DFT results

* WRe2Al (space group P6_3/mmc): r²SCAN crystallographic density Dx 16.18 g/cm3, E_coh 6.53 eV atom⁻¹, DOS at the Fermi level 0.749 per eV per atom
* LaNiF7 (space group P312): r2SCAN+U crystallographic density Dx 3.74 g/cm3
* SrBi2S4 (space group R-3m): r2SCAN+rVV10 (remark: without LO-TO splitting) ω_max(Γ) 270 cm^-1
* Pr4O5Se (space group Cm): r²SCAN average volume per atom 18.6 Å3/atom
* Li2ThCl6 (space group P-31m), gap: HSE06, wavelength: 589, thickness: 500: r2SCAN+rVV10 computed EP at the smallest direct gap 0.02 eV
* NaAgMgTe2 (space group Pmc21): HSE06 computed smallest valence-to-conduction band separation at the same k-point 1.95 eV
* Lu2Ni4SiP3 (space group P4mm): r²SCAN solar-weighted absorptance of a planar surface 48 %, −ε′/ε″ (532 nm) 0.00, power reflection coefficient at 532 nm 40 %, visible light transmittance of a film 10 nm thick 35 %, reflectance contrast between polarisations at 532 nm 3 points
* Hf2O3F2 (space group Pmmn): a learned potential, on a structure that the potential relaxed and DFT didn't MLIP-relaxed volume (no DFT relaxation) 13.79 Å3/atom, formation energy from a machine-learning potential on its own relaxed structure without DFT relaxation -3.855 eV atom⁻¹, machine-learned force field energy above the hull of competing phases (MLFF-optimised geometry, not optimised by DFT) 102 meV per atom